DFT results

crystal & system & method & remark & WBI of the In–As bond to the leaving group & net atomic charge of the indium centre from intrinsic atomic orbitals [e] & q_IAO(leaving As) [e] \\
\hline
TS2 for H3O⁺-promoted hydrolytic cleavage of the In–As bond of In(OH)2(H2O)–AsH2, a cluster model of InAs, in water & 6 further explicit waters, etchant at 1 mol/L, hydrolysis; at this point: In-As breaks & ωB97M-V/SMD//B3LYP-D4 & the vibrations don't confirm a saddle & 0.23 & 1.51 & 0.19 \\